Computed values

Within GGA-PBEsol, the (11-20) surface of ZrNbW2N4 (space group P-6m2) (5.9 Å film) is found to have an average DOS within approximately ±0.2 eV of the Fermi level of 0.615 states/eV per atom.
Within SCAN+rVV10, a sheet of HfZrSeTe3 (space group Cm) (1 layer) (remark: doubtful: it includes the strain energy of another functional's geometry) is found to have a formation energy of -0.98 eV per atom.
A S dopant on a Br site in NaHClBr (space group Cm, monoclinic) (site fraction 1/9) was studied in GGA-PBEsol, where its calculated largest energy gap near the Fermi level equals 3.509 eV and its calculated energy separation between the highest filled and lowest empty states equals 0.774 eV.
An In dopant on a Ga site in GaSc₃O (space group P6₃/mmc, hexagonal) (site fraction 1/6) was studied in HSE, where its average DOS within approximately ±0.4 eV of the Fermi level equals 0.672 states/eV per atom.
Within HSE, neutral Te on the Ca site in Ca₂TeO₅ (space group C2/c, monoclinic) (32-atom supercell, elemental reference states) (remark: doubtful: it includes the strain energy of another functional's geometry) is found to have a defect formation energy of 6.64 eV.
Cd5B3O9Cl (space group Cm) was studied in HSE, where its length of lattice vector a equals 8.191 angstrom, its length of lattice vector b equals 16.13 angstrom and its unit-cell parameter c equals 3.507 angstrom.
Neutral Sn on the Ga site (4-fold site) in SnGa₃Rh₄Sr₂ (space group P4̄m2, tetragonal) (30-atom supercell) was studied in r²SCAN, where its average DOS within approximately ±0.4 eV of the Fermi level equals 0.447 states/eV per atom.
Within r²SCAN, a Zn dopant on a Pd site in PdCoY₂C (space group P4/mmm, tetragonal) (site fraction 1/6) is found to have a ΔE_sub of 0.82 eV.